DFT results

Q: What does PBE give for a (100)-oriented surface of tetragonal FeMnNi2 (I-4m2) (t_film = 5.3 Å)?
A: The density of states within about 0.2 eV of the Fermi level is 1.001 states/eV per atom, the spin polarisation near the Fermi level is -44.98 % and the largest spin moment on one atom is 3.803 μB.

Task: estimate the LDA result for an isolated sheet of monoclinic ordered Hf0.25Zr0.25Ti0.5Se2 (P2/m) (thickness 1 layer) (remark: doubtful).
Answer: density of states within about 0.2 eV of the Fermi level 0.172 states/eV per atom

Task: estimate the PBE result for a (001)-oriented surface of CrB-type NiZr (t_film = 12.2 Å).
Answer: density of states within about 0.2 eV of the Fermi level 0.864 states/eV per atom

Q: What does LDA give for a (111)-oriented surface of cubic nickel (Ni) (Fm-3m) (t_film = 8.0 Å)?
A: The density of states within about 0.2 eV of the Fermi level is 1.780 states/eV per atom, the spin polarisation near the Fermi level is -81.55 % and the largest spin moment on one atom is 0.674 μB.

Q: What does PBE give for orthorhombic ordered W0.5Mo0.5 (Cmmm)?
A: The density of states within about 0.2 eV of the Fermi level is 0.536 states/eV per atom.

Task: estimate the LDA (VWN) result for a sheet of HfTaSe4 (P2/m) (2 layers) (remark: doubtful).
Answer: density of states within about 0.2 eV of the Fermi level 0.399 states/eV per atom

Q: What does vdW-DF-cx give for CsCl-type BeNi?
A: The density of states within about 0.2 eV of the Fermi level is 0.467 states/eV per atom and the mean Fermi velocity is 4.580 10⁵ m/s.

Task: estimate the PBEsol result for beta-Sn (I41/amd).
Answer: density of states within about 0.2 eV of the Fermi level 0.470 states/eV per atom and mean Fermi velocity 12.89 10⁵ m/s

Task: estimate the PBE result for a (001)-oriented surface of tetragonal Hf2N3Ti (I4/mmm) (t_film = 6.7 Å).
Answer: density of states within about 0.2 eV of the Fermi level 0.412 states/eV per atom

Task: estimate the PBE result for Ni2InSn (Fm-3m).
Answer: density of states within about 0.2 eV of the Fermi level 0.339 states/eV per atom and mean Fermi velocity 7.766 10⁵ m/s

Q: What does PBEsol give for a (100)-oriented surface of orthorhombic NTiZr (Pmn21) (t_film = 6.4 Å)?
A: The density of states within about 0.2 eV of the Fermi level is 0.957 states/eV per atom.

Task: estimate the PBE result for a (0001)-oriented slab of tantalum digermanide (TaGe2) (t ≈ 11 Å, outermost Ge atoms replaced with Al).
Answer: density of states within about 0.2 eV of the Fermi level 0.556 states/eV per atom

Q: What does PBEsol give for the (001) surface of Ta3Ge5Si (C2) (20.1 Å film)?
A: The density of states within about 0.2 eV of the Fermi level is 0.562 states/eV per atom.

Task: estimate the optB88-vdW result for hexagonal Cd3Sc (P63/mmc).
Answer: density of states within about 0.2 eV of the Fermi level 0.637 states/eV per atom

Task: estimate the LDA result for a (11-20)-oriented surface of trigonal MnSb2Si (P3m1) (t_film = 8.1 Å).
Answer: density of states within about 0.2 eV of the Fermi level 0.619 states/eV per atom, spin polarisation near the Fermi level -10.35 % and largest spin moment on one atom 3.638 μB

Q: What does LDA give for the (001) surface of Sr (Im-3m) (21.0 Å film) (remark: doubtful)?
A: The density of states within about 0.2 eV of the Fermi level is 1.419 states/eV per atom.